Computed values

Calculations on double perovskite NaCa2IO6 with r2SCAN+rVV10 yield a net spin moment of 0.0 μ_B/atom.
Calculations on V5GaC2 (No. 71) with r2SCAN yield a net spin moment of 0.0 μ_B/atom.
With r2SCAN, we obtain for Sn6SiO8 (F-43m) a net spin moment of 0.0 μ_B/atom.
With r2SCAN, we obtain for Rb2CeO3 (C2/m) a net spin moment of 0.0 μ_B/atom.
With r2SCANh, we obtain for Y18AgCu5Si6S42 (R3) a net spin moment of 0.0 μ_B/atom.
With r2SCAN, we obtain for Pu2B3C2 (No. 65) a net spin moment of 0.0 μ_B/atom.
With r2SCAN, we obtain for K2Ag2Zn15 (No. 166) a net spin moment of 0.0 μ_B/atom.
Calculations on Sr2NiTeO6 (P-1) with r2SCAN yield a net spin moment of 0.0 μ_B/atom.
With r2SCAN, we obtain for Ba7SrGa32O56 (No. 5) a net spin moment of 0.0 μ_B/atom.
Calculations on TlBC4N4 (thallium tetracyanoborate) (No. 88) with r2SCAN+rVV10 yield a net spin moment of 0.0 μ_B/atom.
Calculations on KTl7S8O24F8 (No. 8) with HSE06 yield a net spin moment of 0.0 μ_B/atom.
With r2SCAN, we obtain for Ca2Ir2O7 (No. 74) (remark: the magnetic order is undecided) a net spin moment of 0.1 μ_B/atom.
Calculations on SrMg11Pd (No. 12) with r2SCAN yield a net spin moment of 0.0 μ_B/atom.
Calculations on YRh3As (I4mm) with r2SCAN yield a net spin moment of 0.0 μ_B/atom.
Calculations on CaZnSi (P-6m2) with r2SCAN yield a net spin moment of 0.0 μ_B/atom.
Calculations on Ir2SnSb (No. 187) with r2SCAN+rVV10 yield a net spin moment of 0.0 μ_B/atom.
Calculations on In5Se (No. 12) with r2SCAN+rVV10 yield a net spin moment of 0.0 μ_B/atom.
Calculations on CrNi2B4 (Immm) with r2SCAN yield a net spin moment of 0.0 μ_B/atom.
With r2SCAN+rVV10, we obtain for Mg3In2Cl8 (No. 12) a net spin moment of 0.0 μ_B/atom.
Calculations on Hf7Sn8NbF48 (No. 139) with r2SCAN0 (remark: the magnetic order is undecided) yield a net spin moment of 0.0 μ_B/atom.
Calculations on DyMgAg (No. 189) with r2SCAN (remark: 4f moments left out) yield a net spin moment of 0.0 μ_B/atom.
With r2SCAN, we obtain for Li2AgF4 (No. 14) (remark: the magnetic order is undecided) a net spin moment of 0.1 μ_B/atom.
With r2SCAN, we obtain for Sr4SiN4 (P-1) a net spin moment of 0.0 μ_B/atom.
With r2SCAN, we obtain for Zr2NiAl8 (No. 123) a net spin moment of 0.0 μ_B/atom.
Calculations on Mg2FeIr5B2 (No. 127) with r2SCAN+rVV10 yield a net spin moment of 0.0 μ_B/atom.
Calculations on NbMo4Ni4P4 (No. 87) with r2SCAN yield a net spin moment of 0.0 μ_B/atom.
With r2SCAN, we obtain for Ca5Ge3 (No. 140) a net spin moment of 0.0 μ_B/atom.
With r2SCAN, we obtain for Y4TeS2 (Cmcm) a net spin moment of 0.0 μ_B/atom.
With r2SCAN, we obtain for Al2Ti5N3 (No. 166) a net spin moment of 0.0 μ_B/atom.
Calculations on UNi2Ge2 (No. 139) with r2SCAN yield a net spin moment of 0.0 μ_B/atom.
With r2SCAN, we obtain for K3Tl(TeO3)2 (No. 147) a net spin moment of 0.0 μ_B/atom.
Calculations on Ta5W2 (No. 166) with r2SCAN+rVV10 yield a net spin moment of 0.0 μ_B/atom.